DFT results

Formula; Space group; Functional; Width of the hyperbolic range of photon energy [eV]; Chroma C*; Lightness L*; Redness a*; Yellowness b*; Least plasma energy over polarisations [eV]
Zr4Ga2S; C2/m; r2SCAN; 0.00; 3; 76; 1; 3; 3.09
InSnSb; P3m1; r2SCAN; 0.00; 2; 91; 0.00; -2; 6.14
HgGeSe; Cmme; r2SCAN+rVV10; 0.14; 3; 81.5; -1; -2; 3.66
CaTaB4; P6/mmm; r2SCAN; 0.00; 13; 77; -2; 13; 3.37
Ta3Si; P42/n; r2SCAN; 0.00; 3; 78; 0.00; 2.5; 1.63
MnGa4; Im-3m; r2SCAN; 0.00; 7; 78; -5; -5; 4.11
MoCr4; I4/m; r2SCAN; 0.00; 1; 80.4; 0.00; -1; 3.19
HoCoSn; Pnma; r2SCAN; 0.00; 1; 72; 1; 1; 1.55